crystal; system; theory; e²Qq/h of ¹¹⁵In [MHz]; quadrupole asymmetry parameter; site spin magnetisation (Voronoi-cell integration) [electrons]; PAW-sphere s spin population of the atom [electrons]; site-projected net spin of p character (PAW sphere) [electrons]; d-projected spin magnetization within the atom's PAW sphere [electrons]
bixbyite In₂O₃; Zr–Zn complex (Zr_In–Zn_In), charge +1, spin 1/2, on the In site with 6 O at a mean 2.19 Å and the In site with 6 O at a mean 2.19 Å, about C1 symmetry, nucleus: In with 6 O at 2.15 to 2.19 Å, 2.17 Å from the atom with the most spin; HSE; -110; 0.02; -0.009; -0.005; -0.007; -0.001